## ZnTe doped to 10^17 cm⁻³ with phosphorus and grown at 700 °C with the anion chemical potential a fraction 0.5 of the way from the anion-poor to the anion-rich limit
HSE (33% exact exchange) defect energies in mass action results
remark: in holes, at the solubility limit
log10 of the doping limit per cm³: 18.40